CdIn2Se4 [P-42m] (-3.6% uniaxial strain along [100], other dimensions held) was studied in PBE+D3(BJ), where its elastic strain energy equals 5.860 meV per atom and its σ_uniaxial (tensile > 0) equals -1.848 GPa.

ordered Ga₀.₅Al₀.₅As [Ima2] was studied in PBEsol, where its energy relative to the ordered R3m structure equals 0.403 meV per atom.